HSE06 gives Co1 Nb1 Se2 (P-4m2) (+3.6% (001) biaxial strain) a density of states within about 0.2 eV of the Fermi level of 0.356 states/eV per atom, a spin polarisation near the Fermi level of 21.74 % and a largest spin moment on one atom of 1.906 μB. optB88-vdW+SOC gives SrCoCdGa2 (P4/mmm) (on the lattice of SrCoZnGa2) a density of states within about 0.2 eV of the Fermi level of 0.717 states/eV per atom and a largest spin moment on one atom of 0.001 μB. AM05 gives Re5Al (Cmmm) a density of states within about 0.2 eV of the Fermi level of 0.957 states/eV per atom. r2SCAN gives Co1 Ga1 Ni1 V1 (F-43m) (keeping the VIrCoGa lattice) a density of states within about 0.2 eV of the Fermi level of 0.923 states/eV per atom, a mean Fermi velocity of 1.450 10⁵ m/s, a spin polarisation near the Fermi level of 83.67 % and a largest spin moment on one atom of 1.431 μB.